| crystal | symmetry | system | method | remark | result |
|---|---|---|---|---|---|
| TiB2 | P6/mmm | Mg on the Ti site (Mg_{Ti}), chemical-potential range limited by precipitation of the pure elements or by vacancies forming spontaneously, without other compounds as competing phases | PBEsol on r2SCAN geometries | not checked against measurements; may not be converged with the cell's size | Mg impurity formation energy in the Ti-rich limit, referenced to bulk Mg 3.36 eV; Mg impurity formation energy in the B-rich limit, referenced to bulk Mg -0.03 eV |
| isolated W atom dissolved in borosilicate glass (B/Si = 4/15) | - | defect charge +2, EF at mid-gap, mean over cells (lowest-energy site in each) | PBEsol on r2SCAN geometries | not checked against measurements; the glass is a bond-switching model | heat of solution relative to bulk W 8.14 eV; solution energy relative to a free tungsten atom -1.01 eV |
| WN | Pm-3m | Ca on the W site (Ca_{W}) | optB86b-vdW on r2SCAN geometries | not checked against measurements | solution energy of Ca relative to bulk Ca and bulk W 2.39 eV |
| Zr_i in amorphous W64B20N16 | - | starting positions at the largest voids, after relaxation, mean over sites | r2SCAN | not checked against measurements; a learned potential made the glass | heat of solution relative to bulk Zr -0.39 eV |